Q: What does r2SCAN+rVV10 give for the band of the less bonded N-H stretch of hydrogen-bonded NH2 bonded to Al (3 modes per cell) on AlN(0001), with NH2 on three in four of the top Al atoms and NH3 on the rest (1.0 nm² cell) (remark: the slab has an unscreened polarization field)?
A: The harmonic vibrational frequency of the band's lowest mode is 3519 cm⁻¹ and the highest harmonic frequency in the band is 3524 cm⁻¹.

Task: estimate the DFT-PBEsol result for an iridium atom occupying an aluminum lattice site in B2 nickel monoaluminide in Pm-3m (remark: not checked against measurements).
Answer: trace of the relaxation volume tensor 1.6 Å^3, strain derivative of the formation energy under tensile biaxial strain in the (001) plane -12 meV/% and strain derivative of the defect formation energy under uniaxial tension along [100] -4 meV/%

Task: estimate the optB88-vdW//rev-vdW-DF2 result for adsorbed SiI3CH2CHCH2 on Si-terminated CoSi2(111) (remark: the same calculation in rev-vdW-DF2 missed its lab check).
Answer: adsorption energy E_ads (negative = bound) -0.90 eV and formation energy (gas-phase reference states: CH4, SiH4, HI, H2) -0.19 eV

Task: estimate the r2SCAN+rVV10 result for a single F adatom on Cu(111).
Answer: nearest-neighbor Cu distance at the lowest-energy site 2.05 Å, adatom z coordinate at its ground-state site, with the clean surface's topmost atom at z = 0 1.43 Å, atoms-in-molecules (AIM) charge at the lowest-energy site -0.72 e, abs(μ_spin) on the adatom (Hirshfeld, lowest site) 0.00 μB and energy in the hcp hollow less that in the fcc hollow 0.037 eV

Q: What does r2SCAN on HSE06 geometries give for Zn on In's site in bixbyite In2O3 in Ia-3 (charge 0, spin 1/2, on the In site with 6 O at a mean 2.19 Å, about C2 symmetry, nucleus: In with 6 O at 2.17 to 2.22 Å, 2.22 Å from the atom with the most spin, mean of 2 alike) (remark: a lower, rearranged state exists)?
A: The NQCC of ¹¹⁵In is 142 MHz and the N↑ − N↓ in the atom's Voronoi cell is -0.003 electrons.

Q: What does optB88-vdW//rev-vdW-DF2 give for Hf(HN(CH3)2)(N(CH3)2)2(NH2) adsorbed on Hf/N-terminated HfN(100) (remark: the same calculation in rev-vdW-DF2 missed its lab check; the program warned about an electronic state)?
A: The formation energy taking Hf(s), CH4(g), NH3(g) and H2(g) as the reference states is 0.02 eV.

Q: What does rev-vdW-DF2 give for the Si-terminated HfSi(210) slab with H2O adsorbed (bulk axes b < c < a) (remark: this method missed its lab check)?
A: The adsorption energy E_ads (negative = bound) is -0.97 eV.

Q: What does r2SCAN+rVV10 give for a surface Hf atom (bonded to 4 F and 4 O; 2.2 Å below the adsorbate-free surface's top heavy atom) beside reacted AlMe3 (split into CH3Al (on F) and C2H6 (with no bond to the surface)) on fluorinated monoclinic HfO2(-111) with a surface F density of 18.3 × 10¹⁴ cm⁻² (coverage 0.76 per nm²) (remark: the surface is metastable, as it has a lower form; other products may be lower)?
A: The minimum Hf–F bond length is 1.91 Å, the longest Hf-F bond distance is 2.26 Å, the minimum Hf–O bond length is 2.11 Å and the longest Hf-O bond distance is 2.29 Å.

Task: estimate the harmonic transition-state theory on r2SCAN+rVV10//rev-vdW-DF2 result for Mo(OH)(ads) → MoO(ads) + H(ads) on hexagonal MoSi2(10-11) (Si termination) (remark: the same calculation in rev-vdW-DF2 missed its lab check on barriers).
Answer: log10 of the rate constant of the forward reaction in s⁻¹ at 200 °C 3.0, log10 of the rate constant of the forward reaction in s⁻¹ at 300 °C 4.6, log10 of the rate constant of the forward reaction in s⁻¹ at 400 °C 5.7 and log10 of the reverse reaction rate per site in s⁻¹ at unit coverages and 300 °C 2.4

Task: estimate the DD-PBE0 result for self-trapped holes (a peroxide at charge +2) in amorphous In-Ga-Zn oxide (In:Ga:Zn = 5:1:6) (on atoms within a few Å of an O site at the top of the valence band, originally bonded to Zn at 1.99 Å, Zn at 2.01 Å, In at 2.10 Å, Zn at 2.17 Å, Fermi level at the conduction band minimum, against the perfect film) (remark: a learned potential made the glass; not checked against measurements, and a related check on crystals missed; one site in one model).
Answer: defect formation energy E^f[X^q] for q = +2 3.92 eV

Task: estimate the B2GP-PLYP-D3(BJ)//ωB97X-D3(BJ) result for the gas-phase dissociation YH2(NH2) → YH(NH2) + H (remark: not checked against measurements).
Answer: bond dissociation energy at 0 K 2.96 eV

Q: What does PBE0-D3(BJ)//ωB97X-D3(BJ) give for the gas-phase dissociative electron attachment e⁻ + SiBr(OMe) → Si(OMe) + Br⁻ (remark: not checked against measurements)?
A: The thermochemical reaction threshold ΔE(0 K) is 0.68 eV.

Task: estimate the ωB97M-V/SMD//B3LYP-D4 result for the Zn-O bond-breaking reaction between H2SO4 and Zn(OH)(H2O)2-OZn(OH)(H2O)2 in water (model cluster for oxides of In, Ga, Zn or Sn, including IGZO and ITO) (3 further explicit waters, etchant at 1 mol/L, its parts already together, an alternative to the lowest path found, a path on which the metal first binds the new group) (remark: this method missed its lab check; the metal has fewer neighbors than in many solids, so may react far more easily than its film; the metal may hold too few waters; ωB97M-V's barriers on metals are below measured ones; forms with a further bridge, which can be much lower, were left out).
Answer: Gibbs free energy barrier at 25 °C (largest rise from the reactants or any preceding minimum) 56.9 kJ/mol

Task: estimate the r2SCAN+rVV10 result for a reconstructed, initially bare β-Ga2O3(010) surface with 0.7 HF/nm² adsorbed (1.37 nm² cell) (remark: a rebuilt layer, which a real surface needn't reach; from a provisional projection).
Answer: ICOHP(H-O), mean for added H bonded to 1 O -8.99 eV and average H–O ICOBI of added H atoms coordinated to 1 O 0.69

Q: What does ωB97M-V//r2SCAN+rVV10 give for SiMe2(NMe2)2 adsorbed on bare rutile TiO2(110) (coverage 0.87 per nm², intact) (remark: not checked against measurements; depends on the slab's thickness)?
A: The adsorption energy (negative if bound) is -1.60 eV.

Q: What does rev-vdW-DF2 give for atomic B on the stepped Mo(321) surface (1.8 B atoms/nm², most stable site)?
A: The height of the boron atom over the uppermost atoms of the pristine surface is 0.20 Å, the shortest B–Mo distance is 2.17 Å and the QTAIM charge of B is -0.70 e.

Task: estimate the HSE06-D3(BJ)//r2SCAN+rVV10 result for the etch step *Ga + *OH + HCl(g) + H2O(g) → *Ga-Cl + H2O(g) + H2O(g) (HCl turning OH into H2O, with H2O as the proton's relay, with its Cl going to Ga) on amorphous InGaZnO4 surface with an OH density of 6.9 nm⁻² (1.16 nm² cell) (remark: not checked against measurements; one patch of a glass that a learned potential made; the surface is metastable, as it has a lower form).
Answer: coadsorption energy of the two molecules before reaction (negative = bound) -1.11 eV, ΔE (separated reactants → separated products) -0.85 eV, overall reaction energy at the most favorable site found, separated reactants to separated products -0.90 eV, E(adsorbed products) − E(separated reactants) -1.87 eV and ΔE_des for both gaseous products 1.02 eV

Q: What does a collision-limit estimate on ωB97M-V//PBE0-D3(BJ) give for the gas-phase reaction GaMe2(StBu) → GaMe2 + StBu (remark: not checked against measurements)?
A: The log10 of an upper bound on the high-pressure rate constant in s⁻¹ at 200 °C is -19.4, the log10 of an upper bound on the high-pressure rate constant in s⁻¹ at 300 °C is -12.6 and the log10 of an upper bound on the high-pressure rate constant in s⁻¹ at 400 °C is -7.9.

Task: estimate the r2SCAN+rVV10 result for the reaction Si-H + NH3 → Si-NH2 + H2 of one molecule with one Si-H bond in hydrogenated amorphous SiCN with 39 atomic percent hydrogen (simulated as Si36N22C28H54) (at one 1.49 Å bond picked for a low product, with the attacked Si bonded to 1 H, 2 N and 1 C, and the leaving H to 1 Si) (remark: the glass is a bond-switching model).
Answer: ZPE correction to the energy of the unreacted molecule next to the bond (relative to the free gas and bare glass) 0.09 eV and zero-point contribution to the reaction energy (referenced to the isolated molecule and the empty glass, by-product in the gas phase) -0.18 eV

Task: estimate the ωB97X-D3(BJ) result for gaseous TiHCl2⁻ (triplet, anion of: dichlorohydridotitanium).
Answer: net Hirshfeld charge on the Ti atom 0.06 e, net Hirshfeld charge on the H atom -0.26 e, least positive chlorine partial atomic charge (Hirshfeld) -0.41 e, most positive chlorine Hirshfeld atomic charge -0.39 e, Hirshfeld spin on Ti 1.92 and Hirshfeld spin on H 0.02

Task: estimate the DFT-HSE06 result for an O atom (bonded to 2 Al at 1.71 to 1.72 Å with an angle of 141°; 5.7 Å from the defect's centre; 1.5 Å into the amorphous Al2O3 from the interface at the N face (000-1) of Al0.25Ga0.75N) at an O vacancy (charge 0; 2.9 Å into the amorphous Al2O3 from the interface at the N face (000-1) of Al0.25Ga0.75N) in a stack of Al2O3 layer on the (0001) surface of Al0.25Ga0.75N (remark: one small model of the interface; the glass has partly ordered).
Answer: IAO atomic charge of oxygen in the electronic ground state -0.95 e

Q: What does PBE0-D3(BJ)//ωB97X-D3(BJ) give for gaseous RhCp(C4H6) (name: (butadiene)(cyclopentadienyl)rhodium) (remark: not checked against measurements; the ion is at best metastable)?
A: The adiabatic electron affinity is -0.26 eV and the anion vertical detachment energy is 0.60 eV.

Q: What does rev-vdW-DF2 give for C2H4 on O-terminated TiN(111), with a full O layer occupying the next N layer's sites (coverage 1.08 per nm², intact) (remark: not checked against measurements; an idealized termination)?
A: The adsorption energy (negative if bound) is -0.18 eV.

Q: What does HSE06 on r2SCAN geometries give for an O atom (bonded to 1 In and 2 Ga at 1.81 to 2.32 Å) in amorphous indium-gallium oxide (1:5 In:Ga) (defect-free, quenched sample 1) (remark: such values missed their lab check; a learned potential made the glass)?
A: The ¹⁷O C_Q is 5.46 MHz.